DFT results

Compound & Symmetry & Case & Functional & Remark & Result & observed \\
\hline
tetragonal NiTiSi$_2$ & P4/mmm & $\mathrm{V_{Ti}}^{0}$ defect, 32-atom supercell & LDA & - & DOS near E$_F$ (about ±0.4 eV) 0.519 states/eV per atom & - \\
orthorhombic Al$_2$NiPt & Pmmm & (1 1 0) slab, 4.2 Å slab & MACE-MPA-0 (machine-learned potential) & - & surface energy per unit area 1.33 J/m^2 & - \\
orthorhombic tantala (Ta$_2$O$_5$) & Cmmm & (0 1 0) slab, 13.1 Å slab & PW91 & - & electron affinity χ 4.74 eV & Ta2O5 (phase not stated): electron affinity 3.3 eV \\
monoclinic MgNaBO$_3$ & C2/c & $\mathrm{Mg_{Na}}^{0}$ defect, 36-atom supercell, elemental reference states & PBEsol & - & formation energy 2.12 eV & - \\
GeBi2Te4 & R3m & sheet, 1 layer & r2SCAN+rVV10 & doubtful & electron affinity χ 4.77 eV & - \\
AgCu2Sn & Ama2 & (100) surface, 8.9 Å film & PBE & - & nearest-neighbor distance averaged over all atoms 2.655 Å; z$_{max}$ − z$_{min}$ of the slab's atomic positions 7.019 Å; shortest nearest-neighbor distance 2.566 Å & - \\
monoclinic zirconium(IV) chloride (ZrCl$_4$) & P2/c & $\mathrm{V_{Cl}}^{0}$ defect (2-fold site), 30-atom supercell & PBE & - & total spin magnetic moment of the cell 1 μB; max. atomic spin moment m$_s$ 0.316 μB & - \\
WGe2 & I4/mmm & (001) surface, 4.1 Å film & PW91 & - & calculated bandgap 0.00 eV & - \\
NbGe2 & P6222 & - & r2SCAN & - & crystal density 8.171 g/cm³; nearest-neighbor distance averaged over all atoms 2.668 Å; cell parameter a 4.976 Å; unit cell dimension c 6.772 Å; Nb–neighbour distance averaged over the 10 closest atoms 2.797 Å & density 8.2 g/cm³ (CrSi2 type, x-ray density), a = 4.966 Å (CrSi2 type) \\
monoclinic ordered TiSi$_{0.75}$Ge$_{0.25}$ & P2/m & $\mathrm{V_{Si}}^{0}$ defect (site 1 of 3), 32-atom supercell & LDA & - & DOS near E$_F$ (about ±0.4 eV) 0.658 states/eV per atom & - \\
tetragonal Co$_2$YGe$_2$ & I4/mmm & $\mathrm{Ni_{Co}}$ defect, substituted fraction x = 1/10 & PBEsol & - & cell parameter a 3.912 Å; unit cell dimension c 9.994 Å; average distance from the impurity site to the 4 nearest atoms 2.323 Å; atomic volume change ΔΩ/Ω$_0$ 0.282 % & - \\
orthorhombic RuTiO$_4$ & Cmmm & - & PBE & - & DOS near E$_F$ (about ±0.2 eV) 0.548 states/eV per atom; spin polarization around the Fermi energy -39.83 %; max. atomic spin moment m$_s$ 0.798 μB & - \\
orthorhombic ruthenium ditelluride & - & (1 0 0) slab, 8.0 Å slab & PBEsol & - & calculated bandgap 0.00 eV & bulk RuTe2 (phase not stated): band gap 0.25 eV (thermal gap) \\
orthorhombic Zr$_3$CN$_2$ & Immm & (0 0 1) slab, 4.9 Å slab & PBEsol & - & surface energy per unit area 2.84 J/m^2 & - \\
Nb2MoN3 & P-6m2 & C substituting for N (next to 3 Mo and 3 Nb), 1 in 12 & PBEsol & - & ΔE$_{sub}$ 0.59 eV & - \\
rhombohedral Hg$_2$PBr & R3m & - & PBE+D3(BJ) & - & enthalpy of formation -0.11 eV atom⁻¹ & - \\